orthorhombic TiHfSi [Ima2] was studied in PET-OMat-S (machine-learned potential), where its elastic Debye temperature equals 429.8 K.
monoclinic ordered In0.5Ga0.5S0.25Te0.5Se0.25 [Pm] was studied in HSE06+D3(BJ), where its energy of formation equals -0.50 eV/atom.